Calculated properties

the fcc Au(111) / fcc Rh(111) junction (listed from the bottom up, matched at 13:16 surface cells, strained by up to 1.1%, each crystal's close-packed rows turned from the last one's by 14°) was studied in PBEsol + Landauer transport (remark: the same calculation in r2SCAN missed its lab check; an idealized interface), where its specific resistance equals 0.524 fΩ m², its mean electron reflection probability (incident from the lower Au) equals 12.1 %, its mean electron reflection probability (incident from the upper Rh) equals 66.3 % and its Landauer conductance per area equals 0.7489 ×10¹⁵ S/m².
an O vacancy holding one H in amorphous Ga-Zn oxide (Ga:Zn = 5:1) (mean over sites) was studied in HSE06 (relaxed in HSE06) (remark: a learned potential made the glass; not checked against measurements), where its lowest single-hop barrier (charge +1, from H on metal to a hydroxyl) equals 1.25 eV and its lowest single-hop barrier (charge +1, H moves among the metals) equals 1.54 eV.
Within optB88-vdW//r²SCAN+rVV10, the reaction SiH3(NiPr2) → C6H16NSi* + H* (by C-H scission; SiH3(NiPr2) = (diisopropylamino)silane) on bare Mo(110) slab (1.12 nm² supercell) (remark: r2SCAN+rVV10 missed its lab check on barriers) is found to have an activation barrier (from the adsorbed state) of 0.77 eV and a transition-state energy (relative to the separated reactants) of -2.02 eV.
As on Ga's site in CuAu-I ordered InGaAs2 (P-4m2) (an ordered alloy, in its lowest form at each charge) was studied in HSE06 (remark: not checked against measurements), where its lowest principal value of the elastic dipole (positive if it expands the crystal) (charge +2, Fermi level at the valence band top) equals 0.1 eV, its middle principal value of the elastic dipole (positive if it expands the crystal) (charge +2, Fermi level at the valence band top) equals 4.9 eV and its highest principal value of the elastic dipole (positive if it expands the crystal) (charge +2, Fermi level at the valence band top) equals 4.9 eV.
Within r²SCAN+rVV10, the reaction Ge2H6(g) → GeH3* + GeH3* (dissociative adsorption) at the two atoms of one dimer (bare Si and bare Si) on H-passivated Si0.25Ge0.75(001)-2×1, except at the reaction site (2.51 nm² surface cell) (remark: one random arrangement of the alloy) is found to have a zero-point correction to the activation barrier (from the adsorbed state) of -0.05 eV, a zero-point correction to the transition-state energy (relative to the separated reactants) of -0.04 eV and a zero-point correction to the adsorption energy before reaction of 0.01 eV.
tetragonal P42/nmc Hf0.5Zr0.5O2 with Dy substituting 12.5% of the cation sites and charge-compensating vacancies on 3.12% of the O sites (fully relaxed, single Hf14Zr14Dy4O62 SQS) was studied in r2SCAN (remark: not checked against measurements; the tetragonal cell is distorted, and is tetragonal only on average; nearer to cubic than to tetragonal), where its mean optical permittivity equals 4.80.
A Ta atom (bonded to 5 Cl, and to 2 Cu of the surface) of intact adsorbed TaCl5 on Cu(111) (clean surface) (coverage 1.14 × 10¹⁴ cm⁻²) was studied in PBEsol ΔSCF on r²SCAN+rVV10 geometries (remark: not checked against measurements; less sure for a transition metal in a compound), where its core-level Ta 4f7/2 binding-energy shift (relative to Ta bonded to 5 Cl in gaseous TaCl5, after adding the adsorbate-free surface's work function) equals -3.97 eV.
the aqueous [SbF2(OH)2]⁻ ion (sawhorse geometry, spin singlet) was studied in ωB97M-V/SMD//B3LYP-D4 with no outer waters, where its Wiberg bond order from Sb to F equals 0.39 and its Wiberg bond order from Sb to hydroxide equals 0.66.
the gas-phase dissociative electron attachment e⁻ + Hf(NEtMe) → Hf + NEtMe⁻ was studied in r²SCAN-D4//ωB97X-D3(BJ) (remark: not checked against measurements; an atom's spin-orbit lowering may be too small), where its thermochemical threshold energy at 0 K equals 3.31 eV.
the Σ11 (77-1)/(-5-57)[1-10] asymmetric tilt grain boundary in diamond-cubic Si was studied in HSE06 (remark: not checked against measurements; a lower structure may exist; may depend on the cell's size), where its work of separation equals 2.56 J/m².
Within RPBE on rescaled r²SCAN geometries, a freestanding (100) thin film (t = 0.38 nm) of Rh (rhodium) (Fm-3m, No. 225) (2-atomic-layer film with current flowing along [011] at 300 K) (remark: not checked against measurements; functionals differ widely on its moments) is found to have a ballistic conductance per width (Fermi level shifted by -0.2 eV) of 11.9 G₀/nm, a ballistic conductance per width (Fermi level shifted by -0.1 eV) of 11.4 G₀/nm, a ballistic conductance per width (Fermi level shifted by +0.1 eV) of 10.1 G₀/nm and a ballistic conductance per width (Fermi level shifted by +0.2 eV) of 9.64 G₀/nm.
The point defect N_i in m-hafnium oxide (spin state with total moment 0 μB for defect charge +1 and 1 μB for defect charge 0, metastable form of the defect at charge +1) was studied in r2SCAN (remark: a lower electronic state was found; one vibration describes it poorly; the host also self-traps holes; such barriers missed their lab check, and real ones can be far lower), where its classical capture barrier from the configuration-coordinate curves (hole capture at charge 0) equals 0.01 eV.
The reaction H* + H* → H2(g) (recombinative desorption) at an adatom and the nearest rest atom (Si-H and Ge-H) on otherwise clean Si(111)-2×2 with adatoms (1.54 nm² surface cell) was studied in r²SCAN+rVV10 (remark: this method missed its lab check on barriers), where its activation barrier equals 2.07 eV and its reverse barrier (from the adsorbed products) equals 0.90 eV.
Within r²SCAN-D4/SMD//B3LYP-D4, the aqueous cleavage of the W-O bond of WO2(OH)-OWO2OH (a cluster model of WO3) by OH⁻ (no further explicit waters, etchant at 1 mol/L, hydrolysis) (remark: this method missed its lab check; the metal has fewer neighbors than in many solids, so may react far more easily than its film; the metal may hold too few waters; with so few waters the separated reactants lie too high, so the etchant seems too reactive; ωB97M-V's barriers on metals are below measured ones; forms with a further bridge, which can be much lower, were left out) is found to have a Gibbs energy barrier at 25 °C (largest rise from the reactants or any minimum reached first) of 18.4 kJ/mol and a log10 of the Eyring rate per bond in s⁻¹ (25 °C, 1 mol/L of etchant) of 9.6.
Within a collision-limit estimate on ωB97M-V//PBE0-D3(BJ), the gas-phase reaction Ca(thd)2 → Ca(thd) + thd (thd: 2,2,6,6-tetramethyl-3,5-heptanedionato) (remark: not checked against measurements) is found to have a log10 of an upper bound on the high-pressure rate constant in s⁻¹ (200 °C) of -36.7, a log10 of an upper bound on the high-pressure rate constant in s⁻¹ (300 °C) of -26.5 and a log10 of an upper bound on the high-pressure rate constant in s⁻¹ (400 °C) of -19.3.
Within rev-vdW-DF2//r²SCAN+rVV10, the etch step HF(g) → F (on 1 Ir) + H (on 1 O) (HF splitting its H-F bond, starting over Ir and O) on Ir(111), with a quarter layer of O in fcc hollows (2×2) (1.02 nm² surface cell) (remark: not checked against measurements) is found to have an activation barrier (from the adsorbed state) of 0.18 eV, a transition-state energy (relative to the separated reactants) of -0.07 eV, a reverse barrier of 0.31 eV and an overall barrier (largest rise from any state to a later one) of 0.18 eV.
Within RPBE on r²SCAN+rVV10 geometries, one Ti atom on free-standing monolayer InSe with one Se vacancy in the upper face (remark: not checked against measurements; from below, a trap on the path costs more to leave; leaving the opening costs more) is found to have a barrier to pass through the sheet from where it lands (from above) of 0.70 eV and a barrier to pass through the sheet from where it lands (from below) of 0.79 eV.
The reaction MoCl5 → MoCl5* (between the inhibitors) at a full inhibitor layer of butanethiol (bound by BuSH → C4H9S* + ½ H2; 5.7 per nm²), less one molecule per cell, on bare Ru(0001) slab (cell footprint 1.57 nm², gas pressure set to 10 Pa) was studied in transition-state theory on optB88-vdW//r²SCAN+rVV10 (remark: not checked against measurements; from a constrained structure, not a true saddle; the adsorbed precursor is ionized, so this holds only at about one per cell; the inhibitors move aside, over an unknown barrier; the top may be a constrained point on the way into the layer; with estimated vibrations), where its Arrhenius activation energy of the reaction from the adsorbed state (400 °C) equals 0.41 eV and its log10 of the rate constant of the reaction from the adsorbed state in s⁻¹ (400 °C) equals 9.1.
Within rev-vdW-DF2, scission of surface-bound Ti(CH3)Cl3 into surface-bound TiCl3 and CH3 on the N/Ti termination of TiN(100) (remark: this method puts whole depositions too far uphill) is found to have a reaction energy (each species adsorbed separately) of 1.02 eV.
gaseous RhOF2⁻ (triplet, anion of: difluorooxorhodium) was studied in B2GP-PLYP-D3(BJ)//ωB97X-D3(BJ) (remark: the singlet is spin-contaminated, so the true gap is probably about twice this), where its electronic energy of the singlet relative to the triplet equals 0.32 eV.
Within r2SCAN, an O atom (bonded to 2 In, 1 Ga and 1 Zn; 3.96 Å from the defect) at interstitial H (charge +1; as a hydroxyl; nearest metals Zn at 2.3 Å, Ga at 2.4 Å, Zn at 2.4 Å, In at 2.6 Å and Zn at 2.7 Å) in amorphous InGaZnO4 (cooled at 3 K/ps) (remark: not checked against measurements; a learned potential made the glass; without the cell's charged background, about 0.2 eV higher per unit of positive charge; with the core hole its sign may differ) is found to have an initial-state O 1s binding-energy shift (relative to its element's mean in the defect-free film) of 0.04 eV and an initial-state O 1s binding-energy shift (relative to the same atom without the defect) of 0.08 eV.
Within r2SCAN, a freestanding (110) thin film (t = 3.05 nm) of NiSi2 (nickel disilicide) (Fm-3m, No. 225) (thickness of 16 atomic planes) (remark: this method missed its lab check on elements' work functions) is found to have a work function of 4.63 eV.
2L α-In2Se3 (tetrahedral sides inward, AcBbA/BcCaB → AcBbA/CaAbC sliding) (vertical pressure Pz = 4 GPa, site labels in bottom-up order, uppercase anions) was studied in rev-vdW-DF2 (remark: not checked against measurements; a layer's own planes slip at some shifts, so it may keep its form only by symmetry), where its lattice constant (fixed at the lone layer's) equals 4.057 Å, its change in the electrostatic potential step (vacuum above minus below) equals 34.3 mV and its switchable 2D polarization (half the magnitude of the change in the vertical dipole per area) equals 0.152 pC/m.
The etch step (*N)3SiF + HF(g) → (*N)2SiF2 + *NH (HF breaking the Si-N back bond) on amorphous Si3N4 surface terminated with 4.3 NH2 and 4.3 NH per nm² (site: Si, initial bonds: F 1.61 Å, N 1.74 Å, N 1.74 Å, N 1.75 Å, bond broken: 1.75 Å, cell area: 1.16 nm²) was studied in HSE06-D3(BJ)//r²SCAN+rVV10 (remark: its edge-sharing tetrahedra may be unusually reactive; one patch of a glass that a learned potential made; one site of one small amorphous model; the surface is metastable, as it has a lower form), where its theoretical gap of the thin slab with its surface states (with the products adsorbed) equals 4.63 eV.
Within r²SCAN-D4//ωB97X-D3(BJ), the electron-impact fragmentation of SnOBr gas into the cation SnO⁺ and the atomic anion Br⁻ (remark: not checked against measurements) is found to have a thermochemical threshold energy at 0 K of 7.87 eV.
the gas-phase dissociative ionization e⁻ + SnMe3(iPr) → SnMe3⁺ + iPr + 2 e⁻ was studied in r²SCAN-D4//ωB97X-D3(BJ) (remark: not checked against measurements), where its thermochemical threshold energy at 0 K equals 8.71 eV.
The B_Si-V_O associate in alpha-quartz silica (P3_221, No. 154) (charge 0, spin 1/2, about C1 symmetry, nucleus: O with 2 Si at 1.61 to 1.62 Å, 1.62 Å from the atom with the most spin, the higher in isotropic coupling's size of 2 such) was studied in r²SCAN on HSE06 geometries, where its quadrupole coupling eQVzz/h of ¹⁷O equals -5.25 MHz and its net spin on the atom (in its Voronoi cell) equals 0.057 electrons.
Within scalar-relativistic PBE0, a neutral Kr atom interacting with a neutral Hf atom in vacuum (zero of energy at infinitely separated atoms, lowest electronic state obtained) (remark: not checked against measurements; lacks spin-orbit coupling, which matters here) is found to have an interaction energy (1.1 Å apart) of 142.4 eV, an interaction energy (1.2 Å apart) of 95.40 eV, an interaction energy (1.3 Å apart) of 64.27 eV, an interaction energy (1.4 Å apart) of 43.88 eV, an interaction energy (1.5 Å apart) of 30.23 eV and an interaction energy (1.6 Å apart) of 20.97 eV.
A Zn atom (neighbours O at 2.08, 2.09, 2.12, 2.12 and 2.18 Å; H at 1.89 Å; nearest metal Zn at 2.82 Å; 1.89 Å from the defect) at interstitial H (charge 0; as H on metal; nearest metals Zn at 1.9 Å, Zn at 2.2 Å, Zn at 2.7 Å, Zn at 2.7 Å and Zn at 2.9 Å) in In-Zn-O in the amorphous phase (In:Zn at. ratio 1:3) was studied in HSE06 on r²SCAN geometries (remark: a learned potential made the glass; the isotropic part lacks core polarization; this form is never the stable one in HSE06), where its isotropic ⁶⁷Zn hyperfine coupling equals -20.9 MHz, its principal ⁶⁷Zn hyperfine value (smallest in size) equals -10.6 MHz, its principal ⁶⁷Zn hyperfine value (middle in size) equals -25.2 MHz and its principal ⁶⁷Zn hyperfine value (largest in size) equals -27.0 MHz.
Within B2GP-PLYP-D3(BJ)//ωB97X-D3(BJ), the gas-phase dissociation RhCl2(NH2) → RhCl(NH2) + Cl (remark: not checked against measurements; a ground state's spin is unsure) is found to have a bond dissociation energy at 0 K of 3.01 eV.
Within optB88-vdW//rev-vdW-DF2, the reaction of adsorbed TaF5 with adsorbed Si to form adsorbed TaF4 and adsorbed SiF on the Si-terminated (10-12) facet of TaSi2 (remark: this method puts whole depositions too far uphill) is found to have a reaction energy (each species adsorbed separately) of -0.44 eV.
a free-standing (001) film of 4 cation layers cut from monoclinic (P21/c) Hf0.5Zr0.5O2 (Hf and Zr in alternate planes, with 2 × (O replaced by 2 F) on each face per 27 Å² cell) was studied in r²SCAN+rVV10 (remark: not checked against measurements; the k-mesh can miss a band edge), where its ionisation energy (face with the higher vacuum level) equals 9.65 eV, its ionisation energy (face with the lower vacuum level) equals 9.60 eV, its electron affinity (face with the higher vacuum level) equals 5.12 eV, its electron affinity (face with the lower vacuum level) equals 5.07 eV and its theoretical band gap (counting any surface states) equals 4.53 eV.